First-principles data

gaseous HfF2(OH)2⁻, doublet, anion of: difluorodihydroxohafnium by ωB97X-D3(BJ) (remark: the ion is at best metastable) => Hirshfeld charge of the hafnium atom 0.38 e, least positive Hirshfeld partial charge among the fluorine atoms -0.38 e, maximum F partial atomic charge (Hirshfeld) -0.36 e, q_Hirshfeld per OH ligand -0.32 e, Hirshfeld spin on Hf 0.92, integrated spin density on each F atom (Hirshfeld partitioning) 0.02
gaseous HfFCl2⁻, singlet, anion of: dichlorofluorohafnium by ωB97X-D3(BJ) => Hirshfeld charge of the hafnium atom 0.01 e, Hirshfeld charge of the fluorine atom -0.32 e, Hirshfeld partial charge on each chlorine atom -0.35 e
gaseous HfEt(NMe2)⁺, doublet, rearranged, cation of: (dimethylamido)(ethyl)hafnium by ωB97X-D3(BJ) => Hirshfeld charge of the hafnium atom 0.83 e, Hirshfeld spin on Hf 0.89